Calculated properties

Sc2WO6 (P321, #150) / r2SCAN / average self-force constant of Sc: 218 N/m / average self-force constant of W: 607 N/m / average self-force constant of O: 226 N/m